1. WB (C2/c), neutral B vacancy, 32-atom cell: r2SCAN+rVV10 density of states within about 0.4 eV of the Fermi energy 0.311 states/eV per atom
2. Hg6S5I (P1, no. 1), widely separated impurity pair: optB88-vdW (remark: doubtful: it includes the strain energy of another functional's geometry) pairwise interaction energy ΔE_int (positive = repulsive) 1.484 eV